According to DFT (r2SCAN), VSb2 (C2/m) has a shortest V–Sb bond length of 2.73 Å. According to DFT (r2SCAN), Na2Rh2SnO6 (C2/m) has a shortest Rh–O bond length of 2.05 Å, a shortest Sn–O bond length of 2.07 Å and a shortest Na–O bond length of 2.34 Å. At the DFT (r2SCAN) level, CaSc2Co9 (R-3m) shows a dNN(Co–Co) of 2.40 Å, a shortest Sc–Co bond length of 2.82 Å and a shortest Ca–Co bond length of 2.86 Å. At the DFT (r2SCAN) level, Mg7Sn (P-6m2) shows a dNN(Mg–Mg) of 3.14 Å and a shortest Mg–Sn bond length of 3.17 Å.